Task: estimate the rev-vdW-DF2//r2SCAN+rVV10 result for the reaction Be (adatom) + Ga (top layer) → Be (top layer) + Ga (adatom) (an adatom's exchange into the top layer) on GaSb(110) surface without adsorbates (in-plane supercell area 1.58 nm²) (remark: not checked against measurements).
Answer: ΔE‡ 0.11 eV and reverse reaction barrier 0.85 eV

Q: What does harmonic transition-state theory on r2SCAN+rVV10//rev-vdW-DF2 give for the surface reaction CH₃CH(ads) + O(ads) → CH₂CH(ads) + OH(ads) on Ir(211) (remark: the same calculation in rev-vdW-DF2 missed its lab check on barriers)?
A: The log10 of the forward rate constant in site⁻¹ s⁻¹ at 200 °C and unit coverages is -4.3, the log10 of the forward rate constant in site⁻¹ s⁻¹ at 300 °C and unit coverages is -1.4, the log10 of the forward rate constant in site⁻¹ s⁻¹ at 400 °C and unit coverages is 0.7 and the log10 k_b (s⁻¹ per site, unit coverages) at 300 °C is -4.2.

Task: estimate the PBEsol on rescaled r2SCAN geometries result for a free-standing 0.21 nm thick (001) film of TiSi2 in Fddd (with a the shortest axis and c the longest, 1 atomic layer, 300 K, current along [100]) (remark: not checked against measurements).
Answer: conductance per unit width in the ballistic limit 4.36 G₀/nm, ballistic Landauer conductance per cross-sectional area G/A 1.59 ×10¹⁵ S/m², Sharvin conductance per unit area relative to the bulk value 2.37, ratio of electrical conductivity to that of the bulk for a common constant relaxation time 2.53 and relative contribution of the majority spin channel to the total ballistic conductance 47 %

Task: estimate the r2SCAN ΔSCF on r2SCAN+rVV10 geometries result for a Cl atom (bonded to Al, and to Al of the surface) of intact adsorbed AlMe2Cl on amorphous Al₂O₃ bearing 7.2 fluorine atoms per square nanometer (at a coverage of 0.90/nm²) (remark: not checked against measurements; one small patch, and a learned potential made the glass; the surface is metastable, as it has a lower form; a bond of the surface opens).
Answer: core-level Cl 2p3/2 binding-energy shift (relative to Cl bonded to Al in gaseous AlMe2Cl) 0.50 eV, initial-state part of the Cl 2p3/2 shift (relative to Cl bonded to Al in gaseous AlMe2Cl) 1.46 eV and final-state (screening) part of the Cl 2p3/2 shift (relative to Cl bonded to Al in gaseous AlMe2Cl) -0.96 eV

Task: estimate the harmonic transition-state theory on r2SCAN+rVV10//rev-vdW-DF2 result for the reaction chain-C6* → CCCC* + C2* on Al-terminated θ-CuAl2(001) (chain-C6: a chain of bare carbon atoms) (remark: the same calculation in rev-vdW-DF2 missed its lab check on barriers; the surface itself rearranges).
Answer: log10(k_f/s⁻¹) at 200 °C -2.4, log10(k_f/s⁻¹) at 300 °C 0.3, log10(k_f/s⁻¹) at 400 °C 2.1 and log10 k_b (s⁻¹ per site, unit coverages) at 300 °C 3.1

Task: estimate the r2SCAN ΔSCF on r2SCAN+rVV10 geometries result for an O atom (in C6H17N2OZr; bonded to H and Zr; accepting an H bond from O) of the adsorbed product of the step O-Zr(NEtMe)3* + H2O → O-Zr(NEtMe)2(OH)* + HNEtMe (earlier: Zr(NEtMe)4 binds at O-H and loses NEtMe as HNEtMe) on α-cristobalite SiO2(101) with 4.9 single silanols per nm² (coverage 0.61 per nm²) (remark: its lab check passed, but had no case like this; the product may have lower forms).
Answer: O 1s XPS binding energy referred to the vacuum level of the surface before adsorption and calibrated to a single measured peak 536.98 eV, ΔBE(O 1s) vs. the substrate peak -0.99 eV, initial-state contribution to the O 1s core-level shift relative to the substrate peak -0.74 eV and O 1s XPS shift due to final-state effects, measured from the substrate's own peak -0.25 eV

Task: estimate the r2SCAN with spin–orbit coupling result for PtGe2 in Pnnm (r2SCAN structure, axes c < a < b).
Answer: G/A (ballistic) across (111) 0.390 ×10¹⁵ S/m²

Q: What does harmonic transition-state theory on RPBE//rev-vdW-DF2 give for SiClF(a) → SiCl(a) + F(a) on the Si-terminated (111) face of NiSi₂?
A: The log10(k_f/s⁻¹) at 200 °C is 5.5, the log10(k_f/s⁻¹) at 300 °C is 6.7, the log10(k_f/s⁻¹) at 400 °C is 7.6 and the log10 k_b (s⁻¹ per site, unit coverages) at 300 °C is 4.9.